Simulation summary

formula & space group & functional & enthalpy of formation [eV atom⁻¹] \\
\hline
GaLiNa$_2$H$_6$ & #225 & DFT (PBEsol) & -0.13 \\
AlBe$_2$Si$_2$O$_7$F & #149 & r2SCAN meta-GGA & -3.10 \\
NaBe2(BO3)F2 & C2 & HSE06 hybrid DFT & -2.88 \\
LiGaSeS & Pna21 & HSE06 hybrid DFT & -1.10 \\
RbMg2AlSe4 & I-42m & r2SCAN meta-GGA & -1.30 \\
Rh$_3$Fe$_5$O$_{12}$ & #1 & r²SCAN+U & -1.40 \\
CoLu$_4$CaO$_8$ & #26 & r²SCAN+U & -3.38 \\
zirconium tin carbide MAX phase & #194 & r2SCAN meta-GGA & -0.88 \\